Formula; Space group; Case; Method; Electron effective mass m* [m_0]
TaNbO5; I4mm; at 6 GPa; WC; 0.37
InAl3O6; Cm; -; LDA; 0.34
PbBi2Se4; -; two-dimensional structure; PBEsol; 0.11
InGa3O6; Cm; (100) plane strained biaxially by +3.6%, remaining dimensions unchanged; PBE; 0.15